Computed values

formula, system, method, remark, result
amorphous InGaZnO4 surface carrying 6.9 × 10¹⁴ OH/cm², "band of the O-H stretch of OH bonded to two Zn (one mode per cell) at the reacting site before the step O-H* + WF6 → O-WF5* + HF, lateral cell size 1.2 nm²", PBEsol, "not checked against measurements; one small patch, and a learned potential made the glass", IR intensity per cell with the field normal to the surface 15 km/mol
Si(110) covered with hydrogen except at the reacting site, "band of the umbrella of CH3 bonded to Ga (2 modes per cell) at the reacting site after the step Ga(CH3)3(g) → Ga(CH3)2* + CH3* (at two bonded surface atoms (bare Si and bare Si)), lateral cell size 1.3 nm²", PBEsol, "not checked against measurements; the product may have lower forms; rough, from few k-points", "infrared intensity per cell, sum of the two in-plane polarizations 9.0 km/mol"
hydroxylated (-111) face of monoclinic-phase HfO2 with singly coordinated OH at 2.3 nm⁻² and bridging OH at 2.3 nm⁻², "band of the bend of OH bonded to Hf and Zr (the higher in wavenumber of 2 such; one mode per cell) at the reacting site after the step O-H* + ZrCl4 → O-ZrCl3* + HCl, lateral cell size 1.3 nm²", PBEsol, not checked against measurements; the product may have lower forms, IR intensity per cell with the field normal to the surface 64 km/mol
low-cristobalite SiO2(101) (single-silanol coverage: 4.9 nm⁻²), "band of the antisymmetric Sn-O stretch of OH bonded to Sn (one mode per cell) at the reacting site before the step Sn-O-H* + HfCl4 → Sn-O-HfCl3* + HCl (earlier: SnCl4 binds at O-H and loses Cl as HCl, then H2O replaces the grafted group's Cl with OH, releasing HCl (three times)), lateral cell size 1.6 nm²", PBEsol, not checked against measurements, IR intensity per cell with the field normal to the surface 4.7 km/mol
bare molybdenum (110) substrate, "band of the umbrella of CH3 bonded to Al and Mo (one mode per cell) at the reacting site after the step AlMe3 → AlMe2* + Me*, lateral cell size 1.1 nm²", rev-vdW-DF2, not checked against measurements; the product may have lower forms, IR intensity per cell with the field normal to the surface 0.0 km/mol
hydroxylated α-Al2O3(0001) slab bearing 15.3 bridging OH per square nanometer of surface, "band of the O-H stretch of weakly hydrogen-bonded OH bonded to two Al (the lower in wavenumber of 2 such; one mode per cell) at the reacting site before the step O-H* + O-SiMe2(NMe2)* → (O)2SiMe2* + HNMe2 (earlier: SiMe2(NMe2)2 binds at O-H and loses NMe2 as HNMe2), lateral cell size 1.4 nm²", rev-vdW-DF2, not checked against measurements, IR intensity per cell with the field normal to the surface 24 km/mol
bare ruthenium (0001) substrate, "band of the bend of SiH bonded to three Ru (mixed with the antisymmetric stretch of H bonded to Ru and Si; the lower in wavenumber of 2 such; 2 modes per cell) at the reacting site before the step SiH3* → SiH2* + H* (earlier: SiH4 dissociates at its bond to H), lateral cell size 1.0 nm²", PBEsol, "not checked against measurements; other bonds also changed, which the equation doesn't show", IR intensity per cell with the field normal to the surface 0.1 km/mol
β-Si3N4(0001) with 6.0 NH2 and 6.0 NH per nm², "band of the wag of NH2 bonded to Ru and Si (one mode per cell) at the reacting site after the step Ru(dmbd)(CO)3 → Ru(dmbd)(CO)2* + CO (dmbd = 2,3-dimethylbutadiene), 1.5 nm² cell", r2SCAN+rVV10, not checked against measurements; the product may have lower forms, IR intensity per cell with the field normal to the surface 68 km/mol
H-terminated Ge(100)-(2×1) (one H per dimer atom), "band of the rock of CH3 bonded to C (mixed with the rock of CH2 bonded to C and N; the 2nd highest in wavenumber of 3 such; one mode per cell) at the reacting site after the step Ge-H* + Hf(NEtMe)4 → Ge-Hf(NEtMe)3* + HNEtMe, lateral cell size 1.3 nm²", rev-vdW-DF2, not checked against measurements; the product may have lower forms, IR intensity per cell with the field normal to the surface 0.3 km/mol
"(NH2 + H)/AlN(10-10) at full coverage (one NH2 atop each surface Al, one H atop each surface N)", "band of the antisymmetric Hf-N stretch of NH2 bonded to Hf (2 modes per cell) at the reacting site before the step N-H* + N-Hf(NH2)3* → (N)2Hf(NH2)2* + NH3 (earlier: HfCl4 binds at N-H and loses Cl as HCl, then NH3 replaces the grafted group's Cl with NH2, releasing HCl (three times)), lateral cell size 0.9 nm²", PBEsol, "not checked against measurements; another conformer than in r2SCAN+rVV10; less sure, as it couples to atoms that were held", IR intensity per cell with the field normal to the surface 5.0 km/mol